When AcPoCl [#62] is calculated with HSE06, the theoretical lowest direct bandgap is 1.77 eV.
When tricalcium tellurate (Ca<sub>3</sub>TeO<sub>6</sub>) [#14] is calculated with PBE, the E<sub>form</sub> is -2.4 eV/atom.
When Sr<sub>4</sub>FeO<sub>5</sub> [#47] is calculated with r2SCAN, the magnetic moment is 0.0 μB per atom.
When Ca<sub>3</sub>Ir<sub>4</sub>Si<sub>4</sub> [#217] is calculated with r2SCAN, the E<sub>form</sub> is -1.0 eV/atom.
We ran r2SCAN on WFeP [#62] (remark: the magnetic order is undecided) and found that its largest atomic magnetic moment is 0.17 Bohr magnetons, its magnetic polarization J is 0.00 T, its abs(P(E<sub>F</sub>)) is 0.0 % and its energetic preference for ferromagnetism over the lowest-lying alternative ordering is -1 meV per magnetic atom.
When Sr<sub>2</sub>Gd<sub>2</sub>O<sub>5</sub> [#166] is calculated with r2SCAN, the average volume per atom is 16 A^3/atom.
When Sr2Pt3O8 [C2/m] is calculated with r2SCAN, the crystal density is 8.95 g/cc, the decomposition energy ΔE<sub>d</sub> (compound minus competing phases) is 47 meV atom⁻¹ and the cohesive energy (E<sub>coh</sub>) is 4.78 eV/atom.
When β2-Na2ThF6 is calculated with HSE06, the theoretical lowest direct bandgap is 9.16 eV.
We ran r2SCAN+rVV10 on manganese(III) bromide (MnBr<sub>3</sub>) [#146] and found that its magnetic moment is 1.0 μB per atom.
When barium sulphate (BaSO<sub>4</sub>) [#74] is calculated with HSE06, the magnetic moment is 0.0 μB per atom.
When HoMgPd [P-62m] is calculated with r2SCAN, the crystal density is 7.72 g/cc, the decomposition energy ΔE<sub>d</sub> (compound minus competing phases) is -14 meV atom⁻¹ and the N(E<sub>F</sub>) is 0.73 per eV per atom.
We ran r2SCAN+rVV10 on ordered TiNI<sub>0.5</sub>Br<sub>0.5</sub> [#13] and found that its magnetic moment is 0.0 μB per atom.